Computed values

## MgBiSbO6 (P4_2nm, #102), (110) facet
r2SCAN+rVV10 results
semilocal ionisation energy: 8.07 eV
semilocal electron affinity: 7.26 eV

## NbO(AsO4) (Pnma), neutral O vacancy, O-rich
r2SCAN results
formation energy: 2.03 eV